With r²SCAN, we obtain for Zn at the Σ3 (111)[1-10] symmetric tilt grain boundary in fcc Ir (one solute atom per 0.77 nm²) (remark: this method missed its lab check) a segregation energy from a substitutional site in bulk Ir (negative if bound) (most stable site) of -0.20 eV.